1. (010)-oriented TiMn2Pt3 surface (Cmmm, No. 65), 5.9 Å film: DFT (r2SCAN) (remark: not the ground state; doubtful) surface energy 2.01 J/m2
2. La2Ti2SiO9 (C2/m), V substituting for Ti (site 1 of 2), 1 in 4: AM05 (remark: doubtful) net spin moment of the cell 1 μB
3. Ti2TaZn6 (P6/mmm, No. 191): DFT (PBEsol) density of states within about 0.4 eV of the Fermi level 0.689 states/eV per atom
4. YSc4In3N8 (P2/m, No. 10): hybrid DFT (HSE06) calculated widest gap near the Fermi level 2.153 eV, calculated gap between filled and empty levels 2.153 eV